First-principles data

We ran RPBE on Cu grain-boundary diffusion in fcc Au along the Σ5 (310)[001] symmetric tilt boundary (remark: the same calculation in r2SCAN missed its lab check) and found that its Arrhenius activation energy for diffusion along [001], including any point-defect formation term is 0.61 eV. We ran RPBE on B diffusion along the Σ11 (113)[1-10] symmetric tilt grain boundary in fcc Rh (remark: the same calculation in r2SCAN missed its lab check) and found that its Arrhenius activation energy for diffusion along [1-10], including any point-defect formation term is 1.81 eV, its Arrhenius activation energy for diffusion along [33-2], including any point-defect formation term is 2.13 eV, its minimum activation energy over directions, referenced to bulk diffusion is -0.24 eV and its Qgb,min − Q_bulk + E_seg is -0.99 eV. When intragranular diffusion of Cl in bulk Cu is calculated with r²SCAN (remark: this method missed its lab check), the Q = E_f + Em (E_f = 0 if no defect must form) is 1.44 eV. We ran GGA-PBEsol on O diffusion along the Σ13 (431)[-111] symmetric tilt grain boundary in bcc Mo (remark: the same calculation in r2SCAN missed its lab check) and found that its Arrhenius activation energy for diffusion along [-111], including any point-defect formation term is 0.81 eV and its Arrhenius activation energy for diffusion along [2-57], including any point-defect formation term is 1.47 eV.